Calculated properties

LAK on r²SCAN geometries predicts that an O atom (bonded to 2 Ga and 1 Zn; 2.48 Å from the defect) at an O vacancy with one H 2.1 Å away (charge -1; as H on metal; the missing O was bonded to 1 Ga and 3 Zn; the metals nearest to the vacant site are Ga at 1.7 Å, Zn at 1.8 Å, Zn at 2.0 Å, Zn at 2.6 Å and Zn at 2.7 Å) in amorphous InGaZnO<sub>4</sub> cooled from the melt at 270 K/ps (remark: such values missed their lab check; a learned potential made the glass; it may ionize in a larger cell; metals trap two of the electrons, and in HSE06 such forms are almost never as stable as charge +1; includes a lasting rearrangement of the glass) has a quadrupole coupling C_Q of ¹⁷O of 5.03 MHz.

r²SCAN on r²SCAN+rVV10 geometries predicts that a C atom (in a molecule with no bond to the surface; bonded to N and 2 C; C-N 1.37 Å, C-C 1.40 to 1.41 Å) of intact adsorbed benzotriazole on Si(100)-(2×1), with one OH and one H on each dimer, and every OH on the same side of the row (coverage 0.85 per nm²) (remark: the surface is metastable, as it has a lower form) has a Bader charge of C (ground state) of 0.58 e, a Bader charge of C (with the core hole, counting its charge) of -0.82 e and an adsorbate's gain of Bader electrons with the core hole (which overstates the charge transfer) of 0.09.

RPBE//rev-vdW-DF2 gives the reaction Co(CO)4* → Co(CO)3* + CO* on Al/Co-terminated CoAl(110) precovered with 4.4 H per nm² (0.91 nm² cell) (remark: it may split as it lands) an activation barrier from the adsorbed reactant of 0.04 eV.

RPBE//rev-vdW-DF2 gives the dissociation of adsorbed N<sub>2</sub>H<sub>4</sub> into adsorbed NH<sub>2</sub>NH and H on Rh(211) with 1.7 preadsorbed Cp ligands per nm² (in-plane cell area 1.78 nm²) (remark: the search may have missed a lower arrangement of the layer; any barrier to entering the layer is left out) an energy of the transition state relative to the gas-phase reactant of 0.21 eV.

r²SCAN ΔSCF on r²SCAN+rVV10 geometries gives a Si atom (in a molecule with no bond to the surface; bonded to 3 H and N) of intact adsorbed SiH3(NiPr2) on a-Al<sub>2</sub>O<sub>3</sub> functionalized with OH at 7.2 groups/nm² (adsorbed at a surface density of 0.90 × 10¹⁴ per cm²) (remark: not checked against measurements; one small patch, and a learned potential made the glass; the surface is metastable, as it has a lower form) a core-level Si 2p3/2 binding-energy shift (relative to Si bonded to 3 H and N in gaseous SiH3(NiPr2)) of -0.25 eV, an initial-state part of the Si 2p3/2 shift (relative to Si bonded to 3 H and N in gaseous SiH3(NiPr2)) of 0.61 eV and a final-state (screening) part of the Si 2p3/2 shift (relative to Si bonded to 3 H and N in gaseous SiH3(NiPr2)) of -0.86 eV.

ωB97M-V/SMD//B3LYP-D4 predicts that the Ge–H bond of Ge(GeH<sub>3</sub>)<sub>3</sub>–H, a germanium cluster model, cleaved by OH⁻ with N(CH<sub>3</sub>)<sub>4</sub>⁺ in water (3 additional explicit water molecules, 1 M preassociated etchant, direct pathway without adduct formation) (remark: this method missed its lab check) has an electronic energy of the reactant complex relative to the separated reactants of -35.1 kJ/mol, an electronic energy of the intermediate relative to the separated reactants (with the bond broken and a new group on the center) of 52.2 kJ/mol, an electronic energy of the second transition state relative to the separated reactants (H transfer) of 61.9 kJ/mol and an electronic energy of the product complex relative to the separated reactants of -18.7 kJ/mol.

r²SCAN on HSE06 geometries predicts that Be on In's site in bixbyite In2O3 (Ia-3) (charge +1, spin 1, on the In site with 6 O at a mean 2.19 Å, about C1 symmetry, nucleus: In with 6 O at 2.14 to 2.32 Å, 2.24 Å from the atom with the most spin) (remark: a lower, rearranged state exists; the sign means little, as η is near 1) has a quadrupole coupling eQVzz/h of ¹¹⁵In of 169 MHz.

r²SCAN+rVV10 gives Hf<sub>0.5</sub>Zr<sub>0.5</sub>O<sub>2</sub> (Pca2₁) doped with Sn at 6.25% of the cation sublattice (in-plane lattice fixed to the polar phase's (111) plane at -2% biaxial strain, most stable orientation of this phase, one Hf<sub>15</sub>Zr<sub>15</sub>Sn<sub>2</sub>O<sub>64</sub> special quasirandom structure) an effective coordination number of Sn of 6.7, a mean bond length of Sn of 2.109 Å, an effective coordination number of Hf of 6.8, a mean bond length of Hf of 2.118 Å, an effective coordination number of Zr of 6.8 and a mean bond length of Zr of 2.132 Å.

transition-state theory on r²SCAN+rVV10 with PBEsol's prefactor gives the isolated Ag adatom on Pt(111) at an A step (square microfacet) (remark: this method missed its lab check on barriers; the slab's magnetism may be an artefact) a rate per path of descending the step by a hop (25 °C) of 4.7e+07 s⁻¹, a rate per path of descending the step by a hop (100 °C) of 3.8e+08 s⁻¹, a rate per path of descending the step by a hop (250 °C) of 4e+09 s⁻¹ and a rate per path of descending the step by a hop (400 °C) of 1.5e+10 s⁻¹.

LAK on r²SCAN geometries gives an In atom (bonded to 5 O at 2.09 to 2.18 Å) in amorphous In-Ga-Zn-O (In:Ga:Zn = 5:1:6) (defect-free quenched configuration #5) (remark: such values missed their lab check, which had only other elements; a learned potential made the glass) a quadrupole coupling C_Q of ¹¹⁵In of 181 MHz.

r²SCAN on PBEsol geometries predicts that random substitution of aluminum by magnesium in rhodium aluminide (Pm-3m) (Al-site fraction 24%, overall site fraction 11.8/100) has a density of states at the Fermi level of 0.18 states/(eV atom).

r²SCAN gives the Cl-for-Si substitution at the NiSi<sub>2</sub>(111)/3C-SiC(111) coincidence-lattice interface with Si/Si terminations (one impurity atom per 1.13 nm², near-coincidence match of 9:13 surface cells, in-plane rotation 13.9°, misfit accommodated by straining SiC 2.9% and 2.9%) (remark: not checked against measurements; an idealized interface, with no sites tried inside the SiC) a segregation energy from a substitutional site in bulk NiSi2 (negative if bound) (most stable site) of -1.93 eV.

HSE predicts that Rh on the Zr site in baddeleyite (zirconium(IV) oxide) (charge -2, spin 1/2, about C1 symmetry, nucleus: O with 2 Zr at 2.00 to 2.11 Å and 1 Rh at 2.15 Å, 2.15 Å from the atom with the most spin) (remark: this charge is never the stable one) has a net p spin on the atom (in its PAW sphere) of 0.009 electrons.

LC-ωPBE-D3(BJ)/SMD//B3LYP-D4 gives Si-Cl bond scission by HF in the halogen-etched Si model cluster Si(SiH<sub>3</sub>)<sub>3</sub>-Cl in water (6 additional explicit water molecules, 1 M etchant, associative mechanism) (remark: this method missed its lab check; the change with temperature is unreliable; rough, as its top isn't a saddle) a log10 of the Eyring rate per bond in s⁻¹ (80 °C, 1 mol/L of etchant) of 6.0.

r²SCAN on HSE06 geometries predicts that a Ga-on-As antisite paired with Si on the As site in gallium monoarsenide (defect charge +1, total spin 1, approximate point group Cs) (remark: the ground state is unsure) has a net spin on all the As atoms of 0.79 electrons, a net spin on all the Ga atoms of 1.20 electrons and a net spin on all the Si atoms of 0.01 electrons.

HISS gives a missing nitrogen atom with 2 added hydrogen atoms near the GaN(0001)/Al<sub>2</sub>O<sub>3</sub> interface (Al<sub>2</sub>O<sub>3</sub>/GaN interface 1, gallium-polar (0001) orientation of the GaN, 4.1 Å into the GaN) (remark: one site in one model; the same calculation in HSE06 missed its lab check) a transition level above valence band of GaN (+3/+1) of 1.28 eV and a transition level above valence band of GaN (+1/-1) of 3.70 eV.